DFT results

orthorhombic (Pca2_1) Hf0.5Zr0.5O2(001) ferroelectric capacitor with Ti-terminated TiN(111) electrodes at zero bias, 8 cation planes thick, ordered alloy, rock-salt TiN strained to fit the film, abrupt single-domain model, polarization counted from cubic fluorite, with Hf in place of all the outermost cations at its top interface, polarized away from the top interface, at the interface that the polarization points toward by r2SCAN+rVV10 (remark: not checked against measurements; the film became distorted at an interface; the film reconstructed here) => area-normalised count of contacts from film zirconium to electrode titanium 13.9 per nm², d_min(Zr_film–Ti_electrode) 2.88 Å, mean contact distance between the film's zirconium and the electrode's titanium atoms 3.36 Å
SiHI2 adsorbed on Si-terminated MnP-type RhSi(011) (axes b < a < c) precovered with 4.4 PF3 per nm², slab cell with a surface area of 1.58 nm² by RPBE//rev-vdW-DF2 (remark: the same calculation in rev-vdW-DF2 missed its lab check on clean surfaces) => reaction energy to form it from the gases HI, SiH4 and H2 0.27 eV
uncovered InAs(110) substrate, recoil ejection of In from the surface, PKA: In with 3 In–As bonds to the surface, depth from topmost atom: 0.72 Å, direction: outward normal, cell: 1.57 nm², temperature: 0 K by r2SCAN molecular dynamics (remark: not checked against measurements; from the kinematics of one elastic head-on hit from behind, so not a sputtering threshold) => incident He ion energy Ei at which T_max reaches the recoil threshold 47.5 eV, incident Ne ion energy Ei at which T_max reaches the recoil threshold 12.2 eV, incident Ar ion energy Ei at which T_max reaches the recoil threshold 8.08 eV, incident Kr ion energy Ei at which T_max reaches the recoil threshold 6.34 eV, incident Xe ion energy Ei at which T_max reaches the recoil threshold 6.22 eV, minimum electron kinetic energy needed to reach the recoil threshold 258 keV
zircon-type hafnium silicate, Ti_Hf-Si_Hf complex, charge +1, spin 1/2, about C1 symmetry, nucleus: Si with 5 O at 1.72 to 1.85 Å and 1 Si at 2.53 Å, part of the defect, 3.05 Å from the atom with the most spin by HSE06 (remark: the isotropic part lacks core polarization) => ²⁹Si isotropic hf coupling (Axx + Ayy + Azz)/3 1.79 MHz, anisotropic ²⁹Si hyperfine constant b (A∥ = a + 2b) -0.42 MHz
gas-phase protolysis Nb((CH3)3CN)(N(CH3)2)3 + CH3OH → Nb((CH3)3CN)(N(CH3)2)2(CH3O) + HN(CH3)2 by PW6B95-D3(BJ)//ωB97X-D3(BJ) (remark: the same calculation in ωB97M-V missed its lab check on activation energies) => activation enthalpy at 298 K relative to the separated reactants on the singlet surface -19.2 kJ/mol
otherwise unpassivated Ge(001)-(2×1), reaction Si2H5* → SiH(SiH3)* + H* (decomposition of an adsorbed fragment; the group's H moves to a surface Ge atom that is bonded to its site, and its Si atom bonds to a surface Ge atom that is bonded to its site) at neighbouring atoms of two dimers in one row (Ge-Si2H5 and Ge-H), in-plane supercell area 2.56 nm² by transition-state theory on r2SCAN+rVV10 (remark: this method missed its lab check on barriers; a state with two lone dangling bonds may have a lower, spin-polarized form) => log10 of the rate constant in s⁻¹ from the start of the path at 300 °C 7.7, log10 of the rate constant in s⁻¹ from the start of the path at 400 °C 8.5, log10 of the rate constant in s⁻¹ from the start of the path at 500 °C 9.1
gaseous RhCp(vtms)(CO), name: carbonyl(cyclopentadienyl)(vinyltrimethylsilane)rhodium by ωB97M-V//ωB97X-D3(BJ) (remark: not checked against measurements) => first vertical ionization energy 7.39 eV, AIE 6.76 eV, electron affinity E(optimized neutral) − E(optimized anion) 0.33 eV, vertical detachment energy (VDE) of the anion 1.14 eV
Pb single atom + V_S(top) in free-standing GaS monolayer by HSE06+rVV10 on r2SCAN+rVV10 geometries (remark: not checked against measurements; assumes that the spin changes freely) => crossing barrier from the upper face to the lower face, with the landed adatom as initial state 3.11 eV, out-of-plane diffusion barrier across the sheet from the bottom side, from the landing site 1.75 eV
short-circuited Rh/PbZr0.5Ti0.5O3/Rh heterostructure (tetragonal P4mm film, all layers (001)-oriented), 16 cation planes thick, ending in (Zr,Ti)O2 below and PbO above, ordered alloy, fcc Rh strained to fit the film, single domain, polarized toward the top interface by RPBE on r2SCAN+rVV10 geometries (remark: the same calculation in HSE06 missed its lab check; the electrode is strained by up to 6.0%) => electron Schottky barrier height with polarization pointing away from the interface 1.30 eV, Φn (P pointing toward the interface) 1.05 eV, Schottky barrier for holes ΦBp (P away from the contact) 1.19 eV, φBp at the interface where P points from the film into the electrode 1.44 eV
hydroxylated wurtzite ZnO(0001) (5.6 bridging OH nm⁻²), reaction O-In(acac)2* + H2O → O-In(OH)(acac)* + Hacac (co-reactant's ligand exchange; following O-H* + In(acac)3 → O-In(acac)2* + Hacac; the grafted In is bonded to one O and one OH of the surface), in-plane supercell area 1.08 nm² by transition-state theory on r2SCAN+rVV10 (remark: this method missed its lab check on barriers; a lower path may exist; the polar slab has an unscreened field; the products lie above the transition state) => log10 k_int (k_int in s⁻¹, from an intermediate) at 400 °C 5.9
a CuInP2S6-type monolayer of CuGaP2Se6, uniform polarization reversal at fixed lattice by r2SCAN (remark: not checked against measurements) => ferroelectric switching barrier 143.71 meV per 10-atom cell
the reaction SiHCl3* → SiCl3* + H* on Si-terminated tetragonal MoSi2(112) precovered with 3.6 (Cp) per nm², 1.65 nm² cell by harmonic transition-state theory on rev-vdW-DF2 (remark: this method missed its lab check on clean surfaces' barriers; the barrier may be too high, as the path starts above the reactants' lowest state; the layer rearranges into a higher form than its reference, and a lower one may exist; the search may have missed a lower arrangement of the layer; the barrier may be too low, as DFT didn't follow the whole path; may be too fast, as any rise to the separated fragments isn't counted) => log₁₀ of the forward rate constant kf (s⁻¹) at 200 °C -5.0, log₁₀ of the forward rate constant kf (s⁻¹) at 300 °C -1.9, log₁₀ of the forward rate constant kf (s⁻¹) at 400 °C 0.2, log10 of the reactive sticking coefficient at 300 °C, neglecting site blocking by the layer -15.4
perovskite superlattice with BaTiO3 and BaSnO3 layered parallel to the (111) plane, 1 and 1 cation planes in turn, stress-free, space group Fm-3m, pseudocubic axes a ≤ b ≤ c, single domain at 0 K and fixed strain by LDA (remark: the same calculation in r2SCAN+rVV10 missed its lab check) => effective dielectric permittivity across the layers for a field swing of ±1 MV/cm 29.0, out-of-plane polarisation induced by a field of 1 MV/cm 2.48 μC/cm², energy storage density (ESD) for a cross-plane field of 1 MV/cm 1.23 J/cm³
a-SiO2 (1.4 free OH nm⁻²), etch step (*O)2SiF2 + HCl(g) → (*O)SiClF2 + *OH (HCl breaking the Si-O back bond; once the site has reacted with 1 HF), Si center, neighbors before reaction F (1.58 Å), F (1.58 Å), O (1.59 Å) and O (1.61 Å), scission of the 1.59 Å bond, 1.45 nm² cell by rev-vdW-DF2//r2SCAN+rVV10 (remark: not checked against measurements; one patch of a glass that a learned potential made; one site of one small amorphous model; the surface is metastable, as it has a lower form) => adsorption energy E_ads before reaction (negative = exothermic) -0.36 eV, ΔE_rxn from isolated reactants to product 0.21 eV, net energy change from non-interacting reactants to product at the preferred site among those tested -0.40 eV
180°-twisted (antiparallel) SnS2 bilayer whose stacking slides from AbC AcB to AbC BaC, registry given bottom first, anions in caps by optB86b-vdW (remark: not checked against measurements) => theoretical shear strength for interlayer slip 388 MPa
free-standing GeO2 in the rutile structure (P42/mnm, (110) slab, thickness = 4 cation layers), 2×1 cell (36 Å²), 1 O on each side, each exchanged for 2 F by one-shot HSE06 on r2SCAN+rVV10 orbitals and geometries (remark: not checked against measurements; the k-mesh can miss a band edge) => electron affinity measured from the bulk EC to the mean of the two surface vacuum levels 6.34 eV
TaN (P-62m), Zr on Ta's site, the lowest of the inequivalent sites by RPBE on r2SCAN geometries (remark: not checked against measurements; may not be converged with the cell's size) => heat of solution of zirconium (references: bulk Zr and bulk Ta) -1.40 eV
triclinic ordered GeSe0.75S0.25 (No. 2), Sb_Ge, ordered alloy, host site 2i (neighbors: 1 × S, 2 × Se, ⟨d⟩ = 2.53 Å) by r2SCAN+rVV10 => closest antimony–selenium distance, charge state -1 2.68 Å, off-centre displacement of the Sb atom at charge -1 0.44 Å
C dangling bond (backed by three C) with added H near the interface of SiO2 on diamond(111), 0.9 Å into the diamond from interface 1 by HSE06 (remark: one site in one model; shallow levels aren't counted; a lower structure may be missing) => stable charge across the gap of diamond 0.00 e
Si grain-boundary diffusion in the (20-21)[1-210] symmetric tilt GB of HCP Ru by r2SCAN (remark: this method missed its lab check) => energy of Si in the substitutional position above its ground-state configuration there 0.00 eV, excess energy of the Si_Ru–V_Ru defect complex over the most favorable Si state there 1.68 eV
SiClOCH3/ZrSi2(021) (c < a < b setting, Si-terminated) by rev-vdW-DF2 (remark: this method missed its lab check) => ΔEf (references: CH4(g), H2O(g), SiH4(g), HCl(g), H2(g)) -1.47 eV
gaseous W((CH3)3CN)2(N(CH3)2)(HCOO) by ωB97X-D3(BJ) => electric dipole magnitude 1.73 D
cubic tungsten mononitride (No. 221), Pt_W, element-rich limits at μi = μi(pure element) or where a vacancy formation energy reaches zero, other compounds neglected by r2SCAN (remark: not checked against measurements) => defect formation energy of dissolved Pt, W-rich chemical potentials, bulk Pt reference 3.24 eV, defect formation energy of dissolved Pt, N-rich chemical potentials, bulk Pt reference 2.28 eV
gas-phase oxidative addition IrCp + HCl → IrHCpCl by r2SCAN-D4//ωB97X-D3(BJ) (remark: the same calculation in ωB97M-V missed its lab check on transition metals' reaction enthalpies; strong spin-orbit coupling is left out) => enthalpy change from reactants to products at 298 K -351.5 kJ/mol